compound, symmetry, system, theory, Bader charge on Fe for defect charge state q = 0 [e], Bader charge on Fe for defect charge state q = -1 [e]
zinc-blende AlAs, F-43m, Fe on Al's site, r2SCAN, 0.88, 0.76